Calculated properties

## amorphous InZnO_x (In/Zn = 2/1), O atom (bonded to 4 In; 3.10 Å from the defect) at an O vacancy holding one H (charge +1; as H on metal; the missing O was bonded to 4 In; nearest metals In at 1.9 Å, In at 2.1 Å, In at 2.4 Å, In at 2.6 Å and In at 3.3 Å)
LAK on r2SCAN geometries results
remark: such values missed their lab check; a learned potential made the glass
quadrupole coupling C_Q of ¹⁷O: 2.01 MHz

## amorphous mixed oxide of indium, gallium and zinc in the atomic proportions 1:3:2, O atom (bonded to 1 In and 2 Ga; 3.78 Å from the defect) at interstitial H (charge +1; as a hydroxyl; nearest metals Zn at 2.5 Å, Zn at 2.5 Å, In at 2.6 Å, In at 2.7 Å and In at 2.8 Å)
r²SCAN results
remark: such values missed their lab check; a learned potential made the glass; the sign means little, as η is near 1
quadrupole coupling C_Q of ¹⁷O: 3.11 MHz
field-gradient asymmetry η: 0.92

## amorphous mixed oxide of indium, gallium and zinc in the atomic proportions 2:1:3, O atom (bonded to 3 In and 1 Ga; 2.98 Å from the defect) at interstitial H (charge -1; as H on metal; nearest metals Zn at 1.6 Å, In at 1.9 Å, In at 3.1 Å, In at 3.3 Å and Zn at 3.5 Å)
HSE06 on r2SCAN geometries results
remark: such values missed their lab check; a learned potential made the glass; usually not the lowest form at this charge
quadrupole coupling C_Q of ¹⁷O: 3.36 MHz

## Ga$_{2}$O$_{3}$ with an amorphous structure, O atom (bonded to 3 Ga; 3.05 Å from the defect) at an O vacancy (charge +2; the missing O was bonded to 3 Ga; nearest metals Ga at 2.4 Å, Ga at 2.5 Å, Ga at 2.7 Å, Ga at 3.1 Å and Ga at 3.7 Å)
HSE06 on r2SCAN geometries results
remark: such values missed their lab check; a learned potential made the glass; includes a lasting rearrangement of the glass
quadrupole coupling C_Q of ¹⁷O: 5.94 MHz

## amorphous GaZnO_x (Ga/Zn = 2/1), O atom (bonded to 3 Ga; 2.82 Å from the defect) at an O vacancy holding one H (charge +1; as H on metal; the missing O was bonded to 2 Ga and 1 Zn; nearest metals Ga at 1.6 Å, Zn at 2.4 Å, Ga at 2.4 Å, Ga at 3.1 Å and Ga at 3.1 Å)
HSE06 on r2SCAN geometries results
remark: such values missed their lab check; a learned potential made the glass
quadrupole coupling C_Q of ¹⁷O: 5.88 MHz

## amorphous InGaO_x (In/Ga = 1/5), O atom (bonded to 1 In and 2 Ga at 1.85 to 2.07 Å), undefected host, quenched structure no. 7
HSE06 on r2SCAN geometries results
remark: such values missed their lab check; a learned potential made the glass
quadrupole coupling C_Q of ¹⁷O: 6.58 MHz

## amorphous InZnO_x (In/Zn = 5/1), O atom (bonded to 4 In; to 3 In without the defect; 2.77 Å from the defect) at an O vacancy holding one H (charge +1; as H on metal; the missing O was bonded to 3 In; nearest metals In at 2.0 Å, In at 2.0 Å, In at 2.2 Å, Zn at 3.3 Å and In at 3.6 Å)
LAK on r2SCAN geometries results
remark: such values missed their lab check; a learned potential made the glass; the sign means little, as η is near 1
quadrupole coupling C_Q of ¹⁷O: 2.15 MHz

## amorphous mixed oxide of indium, gallium and zinc in the atomic proportions 5:1:6, O atom (bonded to 2 In, 1 Ga and 1 Zn; 2.63 Å from the defect) at interstitial H (charge -1; as a hydroxyl; nearest metals In at 2.6 Å, In at 2.6 Å, In at 2.6 Å, Ga at 2.7 Å and Zn at 2.9 Å)
HSE06 on r2SCAN geometries results
remark: such values missed their lab check; a learned potential made the glass; it may ionize in a larger cell; metals trap two of the electrons, and in HSE06 such forms are almost never as stable as charge +1; includes a lasting rearrangement of the glass
quadrupole coupling C_Q of ¹⁷O: 3.71 MHz

## amorphous mixed oxide of indium, gallium and zinc in the atomic proportions 1:2:1, O atom (of a hydroxyl; neighbours Ga at 1.87 Å (which has 4 O), Zn at 2.02 Å (4 O); H at 0.970 Å; 0.97 Å from the defect) at interstitial H (charge +1; as a hydroxyl; nearest metals Ga at 2.5 Å, Zn at 2.5 Å, Zn at 2.6 Å, In at 2.8 Å and Ga at 3.0 Å)
r²SCAN results
remark: such values missed their lab check; a learned potential made the glass; the sign means little, as η is near 1
quadrupole coupling C_Q of ¹⁷O: 7.16 MHz
field-gradient asymmetry η: 0.97

## amorphous GaZnO_x (Ga/Zn = 1/2), O atom (bonded to 1 Ga and 3 Zn; to 1 Ga and 2 Zn without the defect; 2.71 Å from the defect) at an O vacancy (charge 0; the missing O was bonded to 4 Zn; nearest metals Zn at 1.5 Å, Zn at 1.6 Å, Zn at 1.9 Å, Zn at 2.2 Å and Zn at 3.1 Å)
LAK on r2SCAN geometries results
remark: such values missed their lab check; a learned potential made the glass
quadrupole coupling C_Q of ¹⁷O: -3.22 MHz

## amorphous GaZnO_x (Ga/Zn = 1/1), O atom (bonded to 1 Ga and 2 Zn; 2.86 Å from the defect) at an O vacancy holding one H (charge +1; as H on metal; the missing O was bonded to 2 Ga and 1 Zn; nearest metals Ga at 1.8 Å, Zn at 2.1 Å, Ga at 2.8 Å, Zn at 2.9 Å and Ga at 3.2 Å)
LAK on r2SCAN geometries results
remark: such values missed their lab check; a learned potential made the glass
quadrupole coupling C_Q of ¹⁷O: 4.30 MHz

## amorphous In-Zn oxide (In:Zn = 1:1), O atom (bonded to 2 In and 2 Zn at 1.97 to 2.24 Å), defect-free, quenched sample 7
HSE06 on r2SCAN geometries results
remark: such values missed their lab check; a learned potential made the glass
quadrupole coupling C_Q of ¹⁷O: -2.24 MHz

## amorphous In-Ga oxide (In:Ga = 1:2), O atom (of a hydroxyl; neighbours Ga at 1.90 Å (which has 3 O), Ga at 1.94 Å (5 O); H at 0.973 Å; 0.97 Å from the defect) at interstitial H (charge -1; as a hydroxyl; nearest metals Ga at 2.5 Å, Ga at 2.6 Å, In at 2.8 Å, In at 3.0 Å and In at 3.1 Å)
HSE06 on r2SCAN geometries results
remark: such values missed their lab check; a learned potential made the glass; metals trap two of the electrons, and in HSE06 such forms are almost never as stable as charge +1; includes a lasting rearrangement of the glass; the sign means little, as η is near 1
quadrupole coupling C_Q of ¹⁷O: 7.10 MHz
field-gradient asymmetry η: 0.94

## amorphous GaZnO_x (Ga/Zn = 5/1), O atom (bonded to 3 Ga at 1.80 to 2.05 Å), undefected host, quenched structure no. 3
HSE06 on r2SCAN geometries results
remark: such values missed their lab check; a learned potential made the glass
quadrupole coupling C_Q of ¹⁷O: 4.83 MHz

## amorphous mixed oxide of indium, gallium and zinc in the atomic proportions 2:1:2, O atom (bonded to 1 In and 3 Zn; 3.28 Å from the defect) at an O vacancy (charge 0; the missing O was bonded to 1 In, 1 Ga and 1 Zn; nearest metals Ga at 1.7 Å, Zn at 1.8 Å, Zn at 2.6 Å, In at 2.9 Å and Ga at 3.7 Å)
r²SCAN results
remark: such values missed their lab check; a learned potential made the glass
quadrupole coupling C_Q of ¹⁷O: -2.79 MHz
field-gradient asymmetry η: 0.39

## amorphous mixed oxide of indium, gallium and zinc in the atomic proportions 3:2:1, O atom (bonded to 3 In at 2.07 to 2.18 Å), undefected host, quenched structure no. 6
r²SCAN results
remark: such values missed their lab check; a learned potential made the glass
quadrupole coupling C_Q of ¹⁷O: 5.20 MHz
field-gradient asymmetry η: 0.53

## amorphous mixed oxide of indium, gallium and zinc in the atomic proportions 2:1:1, O atom (bonded to 2 In and 1 Ga; 2.95 Å from the defect) at interstitial H (charge -1; as H on metal; nearest metals In at 1.8 Å, In at 2.7 Å, Zn at 2.8 Å, Zn at 2.9 Å and Zn at 3.5 Å)
HSE06 on r2SCAN geometries results
remark: such values missed their lab check; a learned potential made the glass; usually not the lowest form at this charge
quadrupole coupling C_Q of ¹⁷O: 5.86 MHz

## amorphous InZnO_x (In/Zn = 1/5), O atom (bonded to 4 Zn at 1.92 to 2.04 Å) (the higher in coupling of 2 such), undefected host, quenched structure no. 3
r²SCAN results
remark: such values missed their lab check; a learned potential made the glass; the sign means little, as η is near 1
quadrupole coupling C_Q of ¹⁷O: 1.16 MHz
field-gradient asymmetry η: 0.99

## amorphous mixed oxide of indium, gallium and zinc in the atomic proportions 2:3:1, O atom (neighbours Ga at 1.82 Å (which has 4 O), Ga at 1.87 Å (4 O), Ga at 2.00 Å (4 O); 2.47 Å from the defect) at an O vacancy holding one H (charge -1; as H on metal; the missing O was bonded to 1 In, 2 Ga and 1 Zn; nearest metals In at 1.6 Å, Ga at 2.0 Å, Ga at 2.1 Å, Zn at 2.7 Å and Ga at 3.5 Å)
HSE06 on r2SCAN geometries results
remark: such values missed their lab check; a learned potential made the glass; it may ionize in a larger cell; metals trap two of the electrons, and in HSE06 such forms are almost never as stable as charge +1
quadrupole coupling C_Q of ¹⁷O: 6.10 MHz
field-gradient asymmetry η: 0.75

## amorphous InZnO_x (In/Zn = 1/2), O atom (bonded to 1 In and 3 Zn; 3.94 Å from the defect) at an O vacancy holding two H (charge +2; as one H on metal and a hydroxyl; the missing O was bonded to 2 In and 2 Zn; nearest metals In at 2.1 Å, Zn at 2.1 Å, Zn at 2.4 Å, In at 2.8 Å and Zn at 3.0 Å)
r²SCAN results
remark: such values missed their lab check; a learned potential made the glass
quadrupole coupling C_Q of ¹⁷O: 3.04 MHz
field-gradient asymmetry η: 0.35

## amorphous InGaZnO4 of low density (5.24 g/cm³), O atom (bonded to 2 In and 1 Ga; 2.93 Å from the defect) at an O vacancy with one H 2.1 Å away (charge -1; as H on metal; the missing O was bonded to 2 Ga and 1 Zn; the metals nearest to the vacant site are Ga at 1.4 Å, Ga at 1.4 Å, Zn at 1.9 Å, Ga at 3.8 Å and In at 3.8 Å)
HSE06 on r2SCAN geometries results
remark: such values missed their lab check; a learned potential made the glass; metals trap two of the electrons, and in HSE06 such forms are almost never as stable as charge +1
quadrupole coupling C_Q of ¹⁷O: 5.18 MHz

## amorphous mixed oxide of indium, gallium and zinc in the atomic proportions 3:1:1, O atom (bonded to 1 In, 1 Ga and 1 Zn; 3.53 Å from the defect) at interstitial H (charge +1; as a hydroxyl; nearest metals Ga at 2.4 Å, In at 2.6 Å, Ga at 2.6 Å, In at 2.9 Å and In at 2.9 Å)
LAK on r2SCAN geometries results
remark: such values missed their lab check; a learned potential made the glass
quadrupole coupling C_Q of ¹⁷O: 3.67 MHz

## amorphous mixed oxide of indium, gallium and zinc in the atomic proportions 1:3:6, O atom (bonded to 2 Ga and 1 Zn; 2.91 Å from the defect) at an O vacancy holding one H (charge -1; as H on metal; the missing O was bonded to 1 Ga and 3 Zn; nearest metals Zn at 1.5 Å, Ga at 1.7 Å, Zn at 2.0 Å, Zn at 2.3 Å and Ga at 3.5 Å)
r²SCAN results
remark: such values missed their lab check; a learned potential made the glass; metals trap two of the electrons, and in HSE06 such forms are almost never as stable as charge +1
quadrupole coupling C_Q of ¹⁷O: 6.00 MHz
field-gradient asymmetry η: 0.37

## amorphous InGaO_x (In/Ga = 3/1), O atom (bonded to 4 In; 2.80 Å from the defect) at an O vacancy holding two H (charge +2; as one H on metal and a hydroxyl; the missing O was bonded to 4 In; nearest metals In at 2.2 Å, In at 2.2 Å, In at 2.2 Å, In at 2.7 Å and In at 3.8 Å)
HSE06 on r2SCAN geometries results
remark: such values missed their lab check; a learned potential made the glass
quadrupole coupling C_Q of ¹⁷O: 1.49 MHz

## amorphous InZnO_x (In/Zn = 1/3), O atom (bonded to 2 In and 1 Zn; 3.10 Å from the defect) at an O vacancy (charge 0; the missing O was bonded to 1 In and 3 Zn; nearest metals Zn at 1.6 Å, Zn at 1.8 Å, Zn at 1.8 Å, In at 2.6 Å and Zn at 3.1 Å)
LAK on r2SCAN geometries results
remark: such values missed their lab check; a learned potential made the glass
quadrupole coupling C_Q of ¹⁷O: 5.82 MHz

## amorphous mixed oxide of indium, gallium and zinc in the atomic proportions 1:4:1, O atom (bonded to 3 Ga and 1 Zn at 1.84 to 2.19 Å), undefected host, quenched structure no. 4
HSE06 on r2SCAN geometries results
remark: such values missed their lab check; a learned potential made the glass
quadrupole coupling C_Q of ¹⁷O: 3.57 MHz

## amorphous GaZnO_x (Ga/Zn = 1/5), O atom (bonded to 1 Ga and 3 Zn; 3.99 Å from the defect) at an O vacancy (charge 0; the missing O was bonded to 1 Ga and 3 Zn; nearest metals Ga at 1.5 Å, Zn at 1.6 Å, Zn at 2.7 Å, Zn at 2.8 Å and Zn at 3.1 Å)
LAK on r2SCAN geometries results
remark: such values missed their lab check; a learned potential made the glass
quadrupole coupling C_Q of ¹⁷O: 2.57 MHz

## amorphous mixed oxide of indium, gallium and zinc in the atomic proportions 3:1:2, O atom (bonded to 3 In and 1 Zn; 2.47 Å from the defect) at an O vacancy with one H 3.6 Å away (charge -1; as H on metal; the missing O was bonded to 3 In and 1 Ga; the metals nearest to the vacant site are Zn at 1.5 Å, Ga at 1.6 Å, In at 2.5 Å, Zn at 2.8 Å and Zn at 3.5 Å)
LAK on r2SCAN geometries results
remark: such values missed their lab check; a learned potential made the glass; it may ionize in a larger cell; metals trap two of the electrons, and in HSE06 such forms are almost never as stable as charge +1
quadrupole coupling C_Q of ¹⁷O: 1.85 MHz

## amorphous InGaO_x (In/Ga = 2/1), O atom (bonded to 2 In and 1 Ga; 3.89 Å from the defect) at interstitial H (charge -1; as H on metal; nearest metals Ga at 1.7 Å, In at 2.2 Å, In at 2.8 Å, Ga at 2.9 Å and Ga at 3.1 Å)
r²SCAN results
remark: such values missed their lab check; a learned potential made the glass; the structure isn't a minimum in HSE06; usually not the lowest form at this charge
quadrupole coupling C_Q of ¹⁷O: 5.68 MHz
field-gradient asymmetry η: 0.25

## amorphous mixed oxide of indium, gallium and zinc in the atomic proportions 1:1:4, O atom (bonded to 1 Ga and 2 Zn; 1.71 Å from the defect) at an O vacancy holding two H (charge +2; as one H on metal and a hydroxyl; the missing O was bonded to 2 In and 2 Zn; nearest metals In at 1.9 Å, Zn at 2.1 Å, Zn at 2.2 Å, Ga at 3.1 Å and In at 3.2 Å)
r²SCAN results
remark: such values missed their lab check; a learned potential made the glass
quadrupole coupling C_Q of ¹⁷O: 4.77 MHz
field-gradient asymmetry η: 0.41

## amorphous In-Ga-Zn oxide (In:Ga:Zn = 5:1:3), O atom (bonded to 3 In and 1 Zn at 2.12 to 2.19 Å), defect-free, quenched sample 5
r²SCAN results
remark: such values missed their lab check; a learned potential made the glass
quadrupole coupling C_Q of ¹⁷O: 2.14 MHz
field-gradient asymmetry η: 0.59

## amorphous InGaO_x (In/Ga = 1/1), O atom (bonded to 3 In and 1 Ga at 1.96 to 2.25 Å), undefected host, quenched structure no. 7
r²SCAN results
remark: such values missed their lab check; a learned potential made the glass
quadrupole coupling C_Q of ¹⁷O: -1.79 MHz
field-gradient asymmetry η: 0.27